| Compound | System | Method | Remark | Quadrupole coupling C_Q of ⁶⁷Zn [MHz] | Field-gradient asymmetry η |
|---|---|---|---|---|---|
| a-InGaZnO4 obtained at a quenching rate of 270 K ps⁻¹ | Zn atom (bonded to 4 O; 3.92 Å from the defect) at an O vacancy holding one H (charge +1; as H on metal; the missing O was bonded to 1 In, 1 Ga and 2 Zn; nearest metals Ga at 1.9 Å, Zn at 2.4 Å, Zn at 2.5 Å, In at 2.8 Å and Ga at 3.3 Å) | r²SCAN | such values missed their lab check; a learned potential made the glass | -25.1 | 0.58 |